DFT results

| Compound | Space group | Method | Mean interatomic distance between zinc and its 2 nearest neighbouring atoms [angstrom] | Mean interatomic distance between magnesium and its 2 nearest neighbouring atoms [angstrom] |
|---|---|---|---|---|
| ordered Mg₀.₅Zn₁.₅OS | C2 | hybrid DFT (HSE06) | 2.012 | 1.984 |